With GGA-PBEsol, we obtain for BeCu₂GeSe₄ (space group Amm2) an average DOS within approximately ±0.4 eV of the Fermi level of 0.285 states/eV per atom.

Calculations on DyCoGa5 (space group P4/mmm) with GGA-PBEsol yield an average DOS within approximately ±0.4 eV of the Fermi level of 0.890 states/eV per atom, a near-E_F spin polarization of -64.90 % and a maximum atom-resolved spin moment of 4.719 Bohr magnetons.